Computed values

Calculations on an adsorbed Cu monomer on compressively strained Ag(111) (3%, biaxial) with transition-state theory on PBEsol with r2SCAN+rVV10's prefactor (remark: not checked against measurements; only a scale, as the barrier is under 3 kT) yield a hop frequency per pathway in the easiest direction at 25 °C of 1.3e+11 s⁻¹, a hop frequency per pathway in the easiest direction at 100 °C of 2.3e+11 s⁻¹, a hop frequency per pathway in the easiest direction at 250 °C of 4.2e+11 s⁻¹ and a hop frequency per pathway in the easiest direction at 400 °C of 5.9e+11 s⁻¹.
With r²SCAN, we obtain for an O atom (bonded to 3 Ga; 3.30 Å from the defect) at an O vacancy holding one H (charge +1; as H on metal; the missing O was bonded to 1 In and 2 Ga; nearest metals Ga at 2.0 Å, In at 2.1 Å, Ga at 3.0 Å, Ga at 3.1 Å and Ga at 3.6 Å) in a-InGaO (In:Ga = 1:5) (remark: not checked against measurements; a learned potential made the glass; without the cell's charged background, about 0.2 eV higher per unit of positive charge; with the core hole its sign may differ) an O 1s XPS binding energy shift (initial-state approximation) referenced to the mean of all O sites in the defect-free film of 0.06 eV and a defect-induced initial-state shift in the O 1s binding energy of the same atom of -0.40 eV.
With ωB97M-V//r2SCAN+rVV10, we obtain for the reaction O-Ni(C5H5)* + H2 → O-NiH* + CpH (co-reactant's ligand exchange; following O-H* + NiCp2 → O-Ni(C5H5)* + CpH; the grafted Ni is bonded to one O of the surface) on α-cristobalite SiO₂(101) with single silanols (one OH per surface Si) at 4.9 per nm² (1.63 nm² simulation cell) (remark: not checked against measurements) an E_ads of the unreacted molecule (negative = bound) of -0.09 eV, an energy change on going from the separated reactants to the separated products of 1.37 eV, a reaction energy for the lowest-energy site found, between separated reactants and separated products of 1.31 eV, an energy of the adsorbed products relative to the separated reactants, before desorption of 0.40 eV and a desorption energy of the gaseous product of 0.98 eV.
Calculations on Ge-Sn bond oxidation in an aqueous medium with H₂O₂ as the oxidizing agent (GeSn represented by a GeH₂(OH)-SnH₃ cluster) (3 extra explicit H2O, [etchant] = 1 M, multistep oxidation pathway) with r2SCAN-D4/SMD//B3LYP-D4 (remark: this method missed its lab check) yield a G_rel of the reactant complex (RC) at 25 °C, with the infinitely separated reactants set to zero of 17.2 kJ mol⁻¹, a first transition-state Gibbs energy referenced to infinitely separated reactants (germanium–oxygen bond formation and 2 hydrogen transfers, 25 °C) of 74.4 kJ mol⁻¹, a relative Gibbs energy of the intermediate adduct (25 °C, separated reactants taken as zero) of 71.0 kJ mol⁻¹, a G_rel of TS2 (Sn–O formation, Ge–Sn and O–O scission, 25 °C, zero at isolated reactants) of 93.7 kJ mol⁻¹ and a relative Gibbs energy of the post-reaction complex (25 °C, separated reactants as zero) of -344.0 kJ mol⁻¹.